First-principles data

Compound	Case	Theory	Remark	Bader atomic charge of the Cu atom taking part in the reaction, at the transition state [e]	Bader atomic charge of the Hf atom taking part in the reaction, at the transition state [e]	Bader atomic charge of the Cl atom taking part in the reaction, at the transition state [e]
clean Cu(111)	reaction HfCl4 → HfCl3* + Cl* at a full inhibitor layer of CF3C2H4SH (bound by CF3C2H4SH → C3H4SF3* + ½ H2; 6.1 per nm²), less one molecule per cell,, surface cell area 1.48 nm²	r2SCAN+rVV10	the inhibitors move aside, over an unknown barrier; the reference layer relaxed to a lower form	0.16	2.21	-0.60